First-principles data

Calculations on Se-site As (As_Se) (site 2 of 2) in orthorhombic Hg3Cd2S3Se2 (Imm2) (substituted fraction x = 1/6) with LDA (remark: doubtful: it includes the strain energy of another functional's geometry) yield a substitution energy of 1.57 eV.